ordered Ta₀.₅Nb₀.₅O₂ (Pmmm), uniaxially strained by +2.4% along [010], zero transverse strain
functional: r2SCAN
mean density of states in a window of roughly ±0.4 eV centred on E_F: 0.369 states/eV per atom
uniaxial stress (tension positive): 12.94 GPa

NbW₃S₅Se₃ (Pm), under biaxial strain of +2.25% in the (001) plane, other dimensions fixed
functional: GFN1-xTB (tight binding)
mean density of states in a window of roughly ±0.4 eV centred on E_F: 0.365 states/eV per atom

Sr3HfNb2O9 (P4/mmm)
functional: PBEsol
mean density of states in a window of roughly ±0.4 eV centred on E_F: 0.165 states/eV per atom

cobalt platinum silicide CoPt₃Si₈ (Pmmm)
functional: r²SCAN+rVV10
mean density of states in a window of roughly ±0.4 eV centred on E_F: 0.155 states/eV per atom

Ta₇WC₆Si₂ (Cm), uniaxially strained by +1.6% along [001], zero transverse strain
functional: PBEsol
mean density of states in a window of roughly ±0.4 eV centred on E_F: 0.390 states/eV per atom

V2TaNbO8 (C222), -4.5% biaxial strain in the (001) plane, other dimensions held
functional: PBE
mean density of states in a window of roughly ±0.4 eV centred on E_F: 0.458 states/eV per atom
spin polarization ratio near the Fermi energy: 85.98 %
maximum local spin moment: 1.666 μB
elastic strain energy: 60.70 meV per atom
average in-plane stress (tensile positive): -17.98 GPa

ZrNb₅CN₅ (P3m1)
functional: PBEsol
mean density of states in a window of roughly ±0.4 eV centred on E_F: 0.287 states/eV per atom

tantalum tungsten vanadium carbide Ta₂W₃VC₆ (Cm)
functional: PBEsol
mean density of states in a window of roughly ±0.4 eV centred on E_F: 0.535 states/eV per atom

platinum silicide Pt₇Si₄ (Imm2), under 4 GPa pressure
functional: optB88-vdW
mean density of states in a window of roughly ±0.4 eV centred on E_F: 0.336 states/eV per atom

Bi-I
functional: PBE
remark: doubtful
mean density of states in a window of roughly ±0.4 eV centred on E_F: 0.155 states/eV per atom

PbSi₅C₄Ge₂ (P3m1)
functional: PBEsol
mean density of states in a window of roughly ±0.4 eV centred on E_F: 0.240 states/eV per atom

Hf3Ti2Si3 (P63/mcm)
functional: LDA
mean density of states in a window of roughly ±0.4 eV centred on E_F: 0.555 states/eV per atom